First-principles data

compound & case & method & remark & result \\
\hline
surface reaction SiHCl$_3$* → SiHCl$_2$* + Cl* on NiSi (111), Ni/Si-terminated, carrying 1.9 EtCp per nm² beforehand & periodic surface cell of 1.54 square nanometres & rev-vdW-DF2 & this method missed its lab check on clean surfaces' barriers; the layer rearranges into a higher form than its reference, and a lower one may exist & activation barrier relative to the adsorbed reactant 1.07 eV; transition-state energy relative to the separately adsorbed products 2.55 eV; energy of the activated complex relative to the reactant in the gas phase 0.54 eV \\
N$_2$H$_4$ on fluorinated anatase-phase TiO$_2$(101) with terminal and bridging F densities of 5.2 and 5.2 nm⁻² & molecular adsorption, coverage 0.86 nm⁻² & r2SCAN+rVV10 & - & shortest bond from adsorbate N to surface Ti 2.23 Å; shortest N-H···F hydrogen bond length, from adsorbate H to acceptor F 2.08 Å; largest Δr(N–H) upon adsorption 0.009 Å; largest N-N bond length change upon adsorption -0.003 Å \\